{"formula": "perovskite BiInO3", "sg": "Pna21", "case": "ε_biax = +2.4% in the (001) plane, all other strains zero", "xc": "r²SCAN", "average distance from each atom to its closest neighbor [Å]": 2.167, "d_min(In–first shell) [Å]": 2.154}
{"formula": "MgZnSSe", "sg": "R3m", "case": "ε_biax = -2.4% in the (10-10) plane, all other strains zero", "xc": "r²SCAN", "average distance from each atom to its closest neighbor [Å]": 2.358, "d_min(Zn–first shell) [Å]": 2.305, "distance from zinc to the furthest atom in its first coordination sphere [Å]": 2.430}
{"formula": "magnesium zirconium fluoride (MgZrF6)", "sg": "C2/m", "xc": "r²SCAN", "average distance from each atom to its closest neighbor [Å]": 1.982, "β (conventional cell) [degrees]": 125.3, "avg. NN distance at the Zr site (6 neighbors) [Å]": 2.012}
{"formula": "lead zinc tin telluride (PbZnSnTe3)", "sg": "Imm2", "case": "lattice fixed to that of PbCdSnTe3", "xc": "GGA-PBEsol", "average distance from each atom to its closest neighbor [Å]": 2.990, "avg. NN distance at the Zn site (6 neighbors) [Å]": 2.997}
{"formula": "Cd2Zn3SSe4", "sg": "R3m", "case": "ε_biax = -4.5% in the (11-20) plane, all other strains zero", "xc": "HSE", "average distance from each atom to its closest neighbor [Å]": 2.393, "d_min(S–first shell) [Å]": 2.279, "distance from sulfur to the furthest atom in its first coordination sphere [Å]": 2.467}
{"formula": "YTlSSe", "sg": "P-6m2", "case": "-3.6% strain along [0001], no Poisson relaxation", "xc": "r²SCAN", "average distance from each atom to its closest neighbor [Å]": 2.891, "d_min(Tl–first shell) [Å]": 3.189, "distance from thallium to the furthest atom in its first coordination sphere [Å]": 3.233}
{"formula": "Mg-Rh-Pd-Au compound Mg4RhPd2Au", "sg": "R-3m", "case": "+2% strain along [0001], no Poisson relaxation", "xc": "r²SCAN", "average distance from each atom to its closest neighbor [Å]": 2.725, "d_min(Rh–first shell) [Å]": 2.717, "distance from rhodium to the furthest atom in its first coordination sphere [Å]": 2.722}
{"formula": "thortveitite (Sc2Si2O7)", "sg": "C2/m", "case": "ε_biax = +3% in the (100) plane, all other strains zero", "xc": "r²SCAN", "average distance from each atom to its closest neighbor [Å]": 1.732, "d_min(O–first shell) [Å]": 1.620, "distance from oxygen to the furthest atom in its first coordination sphere [Å]": 1.654}
{"formula": "Zr2SnS2Se4", "sg": "P3m1", "case": "on the lattice of Zr2TiS2Se4", "xc": "r²SCAN+D3(BJ)", "average distance from each atom to its closest neighbor [Å]": 2.619, "avg. NN distance at the Sn site (6 neighbors) [Å]": 2.619}
{"formula": "hafnium titanium sulfide (Hf5TiS6)", "sg": "P-62m", "case": "ε_biax = +2% in the (0001) plane, all other strains zero", "xc": "r²SCAN", "average distance from each atom to its closest neighbor [Å]": 2.602, "d_min(S–first shell) [Å]": 2.588, "distance from sulfur to the furthest atom in its first coordination sphere [Å]": 2.638}
{"formula": "Al7P3As3Sb", "sg": "R3m", "case": "lattice fixed to that of Ga7P3As3Sb", "xc": "r²SCAN", "average distance from each atom to its closest neighbor [Å]": 2.414, "avg. NN distance at the Al site (4 neighbors) [Å]": 2.445}
{"formula": "Sn2Ge2Se3Te", "sg": "Pm", "case": "+4.5% strain along [010], no Poisson relaxation", "xc": "r²SCAN+rVV10", "average distance from each atom to its closest neighbor [Å]": 2.659, "d_min(Ge–first shell) [Å]": 2.542, "distance from germanium to the furthest atom in its first coordination sphere [Å]": 2.780}